Calculated properties

Formula; Symmetry; Functional; Result
triclinic C₁₄H₁₀BrNS; P1̄, no. 2; r2SCAN+rVV10; "mean Bader charge (C) 0.04 e; mean Bader charge (H) 0.06 e; mean Bader charge (N) -1.28 e; mean Bader charge (S) 0.19 e; mean Bader charge (Br) -0.09 e"
Ca2VO4Br; Pbcm; r²SCAN; "mean Bader charge (Ca) 1.64 e; mean Bader charge (V) 2.23 e; mean Bader charge (O) -1.18 e; mean Bader charge (Br) -0.79 e"
FePO4; Pbca; r2SCAN+U; "mean Bader charge (Fe) 1.98 e; mean Bader charge (P) 3.90 e; mean Bader charge (O) -1.47 e"
orthorhombic Li₂Ca₇TlN₂; Cmmm, no. 65; r²SCAN; "mean Bader charge (Li) 0.82 e; mean Bader charge (Ca) 1.25 e; mean Bader charge (Tl) -2.55 e; mean Bader charge (N) -2.15 e"
triclinic Sr₃Bi₉Ta₇SiO₃₆; P1, no. 1; r²SCAN; "mean Bader charge (Sr) 1.63 e; mean Bader charge (Bi) 1.98 e; mean Bader charge (Ta) 3.00 e; mean Bader charge (Si) 3.29 e; mean Bader charge (O) -1.31 e"
monoclinic ZnFe₂(PO₄)₂; C2/c, no. 15; r2SCAN+U; "mean Bader charge (Zn) 1.45 e; mean Bader charge (Fe) 1.52 e; mean Bader charge (P) 3.87 e; mean Bader charge (O) -1.53 e"
trigonal Tl₃HgCd₂F₉; P3̄m1, no. 164; r²SCAN; "mean Bader charge (Tl) 0.89 e; mean Bader charge (Hg) 1.32 e; mean Bader charge (Cd) 1.50 e; mean Bader charge (F) -0.78 e"
tetragonal La₂MgIr₃Al₄; P4̄m2, no. 115; r²SCAN; "mean Bader charge (La) 1.53 e; mean Bader charge (Mg) 1.49 e; mean Bader charge (Ir) -3.29 e; mean Bader charge (Al) 1.33 e"